Computed values

HSE06 run on Sn on Ga's site with added H near the interface of amorphous SiO2 on β-Ga2O3(-201), 2.6 Å into the β-Ga2O3 from interface 1 (remark: one site in one model; its depth differs with its charge) finished: total spin magnetic moment (q = +1) = 1 Bohr magnetons, peak single-atom spin from Hirshfeld population analysis, on Ga, in the +1 charge state = 0.53 Bohr magnetons
HSE06 run on N on O's site near the interface of SiO2 on the polar faces of Al0.25Ga0.75N, 2.5 Å into the amorphous SiO2 from interface 2, the N face, (000-1), of Al0.25Ga0.75N against SiO2, at a site bonded to 2 Si (remark: one site in one model) finished: total spin magnetic moment (q = +3) = 0.00 Bohr magnetons, nearest-neighbour distance of the N atom (N–O), q = +3 = 1.183 Å, IAO-based partial atomic charge on N at total charge +3 = -0.05 e
HSE06 run on carbon vacancy close to the interface between a SiO₂ overlayer and 4H-SiC(1-100), 0.2 Å deep in the 4H-SiC at interface 2, bonded to 1 O atoms and 3 Si atoms (remark: one site in one model; the defect moves or rebonds away from this site) finished: total spin magnetic moment (q = +1) = 1 Bohr magnetons, minimum O-Si distance across the vacancy (q = +1) = 1.79 Å, peak single-atom spin from Hirshfeld population analysis, on C, in the +1 charge state = 0.54 Bohr magnetons
HSE06 run on an O vacancy near the interface of HfO2/SiO2 on Si(001), 1.8 Å into the amorphous HfO2 from interface 3, the second interface of SiO2 with HfO2, at a site bonded to 3 Hf (remark: one site in one model) finished: total spin magnetic moment (q = +1) = 1 Bohr magnetons, minimum Hf–Hf distance across the vacancy (q = +1) = 3.33 Å, peak single-atom spin from Hirshfeld population analysis, on Hf, in the +1 charge state = 0.34 Bohr magnetons